r²SCAN+rVV10 gives Ca2CeBr6 (space group C2/m) a V_zz(Ca) of 0.39 ×10²¹ V/m², an EFG asymmetry parameter η at the Ca site of 0.99, an absolute value of eQV_zz/h at the calcium nucleus of 0.386 MHz and a frequency of the uppermost Ca NQR line of 0.074 MHz.
r²SCAN gives Hf5Sb2Sn (space group No. 140) a V_zz(Sn) of 12.7 ×10²¹ V/m², an EFG asymmetry parameter η at the Sn site of 0.00, a V_zz(Sb) of 15.6 ×10²¹ V/m², an EFG asymmetry parameter η at the Sb site of 0.39, an absolute value of eQV_zz/h at the antimony nucleus of 205 MHz and a frequency of the uppermost Sb NQR line of 59.9 MHz.
r²SCAN predicts that CrCuPd6 (space group No. 123) has a V_zz(Cr) of 1.20 ×10²¹ V/m², an EFG asymmetry parameter η at the Cr site of 0.00, an absolute value of eQV_zz/h at the chromium nucleus of 4.35 MHz, a frequency of the uppermost Cr NQR line of 2.18 MHz, a V_zz(Cu) of 0.27 ×10²¹ V/m² and an EFG asymmetry parameter η at the Cu site of 0.00.
r²SCAN predicts that Cr2CsO8Y (space group No. 164) has a V_zz(Cs) of -3.18 ×10²¹ V/m², an EFG asymmetry parameter η at the Cs site of 0.00, an absolute value of eQV_zz/h at the cesium nucleus of 0.264 MHz, a frequency of the uppermost Cs NQR line of 0.057 MHz, a V_zz(Y) of -3.69 ×10²¹ V/m² and an EFG asymmetry parameter η at the Y site of 0.00.
r²SCAN predicts that FeMo2Ni (space group No. 123) has a V_zz(Mo) of -0.26 ×10²¹ V/m², an EFG asymmetry parameter η at the Mo site of 0.44, an absolute value of eQV_zz/h at the molybdenum nucleus of 0.136 MHz, a frequency of the uppermost Mo NQR line of 0.040 MHz, a V_zz(Fe) of -4.02 ×10²¹ V/m² and an EFG asymmetry parameter η at the Fe site of 0.00.
r²SCAN gives BiSc5Si2 (space group No. 140) a V_zz(Si) of 2.54 ×10²¹ V/m², an EFG asymmetry parameter η at the Si site of 0.19, a V_zz(Bi) of 10.1 ×10²¹ V/m², an EFG asymmetry parameter η at the Bi site of 0.00, an absolute value of eQV_zz/h at the bismuth nucleus of 103 MHz and a frequency of the uppermost Bi NQR line of 17.2 MHz.
r²SCAN+rVV10 gives AsS6Sn3 (space group No. 11) a V_zz(As) of -14.9 ×10²¹ V/m², an EFG asymmetry parameter η at the As site of 0.01, an absolute value of eQV_zz/h at the arsenic nucleus of 112 MHz and a frequency of the uppermost As NQR line of 56.1 MHz.
r²SCAN predicts that Ga9Mg2Y (space group No. 123) has a V_zz(Y) of 1.15 ×10²¹ V/m², an EFG asymmetry parameter η at the Y site of 0.00, a V_zz(Mg) of 0.08 ×10²¹ V/m², an EFG asymmetry parameter η at the Mg site of 0.00, an absolute value of eQV_zz/h at the magnesium nucleus of 0.397 MHz and a frequency of the uppermost Mg NQR line of 0.119 MHz.
r²SCAN gives RbLi2Be2H7 (space group Pnma) a V_zz(Rb) of -3.21 ×10²¹ V/m², an EFG asymmetry parameter η at the Rb site of 0.25, an absolute value of eQV_zz/h at the rubidium nucleus of 10.4 MHz, a frequency of the uppermost Rb NQR line of 5.24 MHz, a V_zz(Li) of 0.06 ×10²¹ V/m² and an EFG asymmetry parameter η at the Li site of 0.66.
r²SCAN+U+rVV10 predicts that AgBr4CuLi (space group No. 74) has a V_zz(Li) of -0.10 ×10²¹ V/m², an EFG asymmetry parameter η at the Li site of 0.24, an absolute value of eQV_zz/h at the lithium nucleus of 0.096 MHz, a frequency of the uppermost Li NQR line of 0.049 MHz, a V_zz(Ag) of -4.84 ×10²¹ V/m² and an EFG asymmetry parameter η at the Ag site of 0.70.
r²SCAN+rVV10 gives CuFrLuS3 (space group No. 63) a V_zz(Cu) of -4.76 ×10²¹ V/m², an EFG asymmetry parameter η at the Cu site of 0.64, an absolute value of eQV_zz/h at the copper nucleus of 25.3 MHz and a frequency of the uppermost Cu NQR line of 13.5 MHz.
r²SCAN gives Ga7Mg3Rh2 (space group No. 15) a V_zz(Rh) of -1.99 ×10²¹ V/m² and an EFG asymmetry parameter η at the Rh site of 0.58.
r²SCAN gives MgPrSn (space group No. 62) a V_zz(Mg) of 0.45 ×10²¹ V/m², an EFG asymmetry parameter η at the Mg site of 0.77, an absolute value of eQV_zz/h at the magnesium nucleus of 2.17 MHz, a frequency of the uppermost Mg NQR line of 0.597 MHz, a V_zz(Sn) of 11.6 ×10²¹ V/m² and an EFG asymmetry parameter η at the Sn site of 0.13.
r²SCAN gives Ruddlesden–Popper CaLi2O7Ta2 (space group No. 62) a V_zz(Li) of -0.127 ×10²¹ V/m², an EFG asymmetry parameter η at the Li site of 0.51, an absolute value of eQV_zz/h at the lithium nucleus of 0.122 MHz, a frequency of the uppermost Li NQR line of 0.064 MHz, a V_zz(Ca) of -1.86 ×10²¹ V/m² and an EFG asymmetry parameter η at the Ca site of 0.30.
r²SCAN+rVV10 predicts that BaBrPYb (space group No. 160) has a V_zz(Br) of -2.16 ×10²¹ V/m², an EFG asymmetry parameter η at the Br site of 0.00, an absolute value of eQV_zz/h at the bromine nucleus of 16.1 MHz and a frequency of the uppermost Br NQR line of 8.07 MHz.
r²SCAN predicts that HfLa2N2Se2 (space group No. 139) has a V_zz(Se) of 2.88 ×10²¹ V/m² and an EFG asymmetry parameter η at the Se site of 0.00.
r²SCAN+rVV10 gives GeNa3Te3 (space group No. 14) a V_zz(Ge) of -3.81 ×10²¹ V/m², an EFG asymmetry parameter η at the Ge site of 0.22, an absolute value of eQV_zz/h at the germanium nucleus of 18.1 MHz and a frequency of the uppermost Ge NQR line of 3.00 MHz.
r²SCAN+rVV10 predicts that LiNaSe3Te (space group No. 11) has a V_zz(Na) of -0.22 ×10²¹ V/m², an EFG asymmetry parameter η at the Na site of 0.84, an absolute value of eQV_zz/h at the sodium nucleus of 0.566 MHz, a frequency of the uppermost Na NQR line of 0.315 MHz, a V_zz(Li) of 0.041 ×10²¹ V/m² and an EFG asymmetry parameter η at the Li site of 0.18.
r²SCAN predicts that Ti2Fe2Co2InGa (space group P-4m2) has a V_zz(Fe) of -2.27 ×10²¹ V/m², an EFG asymmetry parameter η at the Fe site of 0.85, a V_zz(Co) of -0.93 ×10²¹ V/m², an EFG asymmetry parameter η at the Co site of 0.95, an absolute value of eQV_zz/h at the cobalt nucleus of 9.45 MHz and a frequency of the uppermost Co NQR line of 1.83 MHz.
r²SCAN+rVV10 predicts that C16H28N2O5S (space group P1) has a V_zz(S) of -19.8 ×10²¹ V/m², an EFG asymmetry parameter η at the S site of 0.45, an absolute value of eQV_zz/h at the sulfur nucleus of 33.3 MHz and a frequency of the uppermost S NQR line of 17.2 MHz.
r²SCAN+U predicts that Ba2Fe3O8 (space group P-1) has a V_zz(Ba) of 7.50 ×10²¹ V/m², an EFG asymmetry parameter η at the Ba site of 0.38, an absolute value of eQV_zz/h at the barium nucleus of 42.8 MHz and a frequency of the uppermost Ba NQR line of 21.9 MHz.
r²SCAN predicts that Fe4Si2Ti (space group No. 136) has a V_zz(Si) of -2.47 ×10²¹ V/m² and an EFG asymmetry parameter η at the Si site of 0.99.
r²SCAN+U+rVV10 predicts that Br4CdCu (space group No. 14) has a V_zz(Cu) of -12.0 ×10²¹ V/m², an EFG asymmetry parameter η at the Cu site of 0.07, an absolute value of eQV_zz/h at the copper nucleus of 64.1 MHz, a frequency of the uppermost Cu NQR line of 32.1 MHz, a V_zz(Cd) of -4.70 ×10²¹ V/m² and an EFG asymmetry parameter η at the Cd site of 0.21.
r²SCAN gives YInTeO6 (space group P-31c) a V_zz(Y) of -0.39 ×10²¹ V/m², an EFG asymmetry parameter η at the Y site of 0.00, a V_zz(In) of 7.24 ×10²¹ V/m², an EFG asymmetry parameter η at the In site of 0.00, an absolute value of eQV_zz/h at the indium nucleus of 135 MHz and a frequency of the uppermost In NQR line of 22.5 MHz.
r²SCAN gives FeY2Zn (space group No. 123) a V_zz(Y) of -0.40 ×10²¹ V/m², an EFG asymmetry parameter η at the Y site of 0.00, a V_zz(Fe) of -8.14 ×10²¹ V/m², an EFG asymmetry parameter η at the Fe site of 0.00, a V_zz(Zn) of -1.63 ×10²¹ V/m² and an EFG asymmetry parameter η at the Zn site of 0.00.
r²SCAN predicts that H8K5Mn (space group No. 65) has a V_zz(Mn) of 12.2 ×10²¹ V/m², an EFG asymmetry parameter η at the Mn site of 0.15, an absolute value of eQV_zz/h at the manganese nucleus of 97.6 MHz and a frequency of the uppermost Mn NQR line of 29.1 MHz.
r²SCAN gives As3CuHf2 (space group No. 115) a V_zz(Hf) of 9.07 ×10²¹ V/m², an EFG asymmetry parameter η at the Hf site of 0.38, an absolute value of eQV_zz/h at the hafnium nucleus of 739 MHz, a frequency of the uppermost Hf NQR line of 156 MHz, a V_zz(Cu) of 5.16 ×10²¹ V/m² and an EFG asymmetry parameter η at the Cu site of 0.00.
r²SCAN gives AlAu6Mg2 (space group No. 136) a V_zz(Mg) of 0.16 ×10²¹ V/m², an EFG asymmetry parameter η at the Mg site of 0.88, an absolute value of eQV_zz/h at the magnesium nucleus of 0.774 MHz, a frequency of the uppermost Mg NQR line of 0.209 MHz, a V_zz(Al) of 0.99 ×10²¹ V/m² and an EFG asymmetry parameter η at the Al site of 0.93.
r²SCAN gives AsCoSc2 (space group No. 11) a V_zz(Co) of 7.55 ×10²¹ V/m², an EFG asymmetry parameter η at the Co site of 0.03, an absolute value of eQV_zz/h at the cobalt nucleus of 76.7 MHz, a frequency of the uppermost Co NQR line of 16.4 MHz, a V_zz(As) of 4.23 ×10²¹ V/m² and an EFG asymmetry parameter η at the As site of 0.56.
r²SCAN predicts that Ba2Ga3Sn (space group No. 69) has a V_zz(Sn) of -11.0 ×10²¹ V/m² and an EFG asymmetry parameter η at the Sn site of 0.15.
r²SCAN gives GaIn3 (space group No. 63) a V_zz(Ga) of -3.08 ×10²¹ V/m², an EFG asymmetry parameter η at the Ga site of 0.91, an absolute value of eQV_zz/h at the gallium nucleus of 12.7 MHz and a frequency of the uppermost Ga NQR line of 7.19 MHz.
r²SCAN predicts that IrRuSi2 (space group No. 8) has a V_zz(Ru) of -6.62 ×10²¹ V/m², an EFG asymmetry parameter η at the Ru site of 0.20, an absolute value of eQV_zz/h at the ruthenium nucleus of 73.6 MHz and a frequency of the uppermost Ru NQR line of 21.9 MHz.